Calculated properties

When atomic I adsorbed on Co/Si-terminated CoSi(100) precovered with 1.9 (Cp) per nm² (simulation cell of 1.56 nm² in the surface plane) is calculated with rev-vdW-DF2, the shortest interfacial I–Co bond, adsorbate I to surface Co is 2.58 Å and the shortest interfacial I–Si bond, adsorbate I to surface Si is 2.93 Å.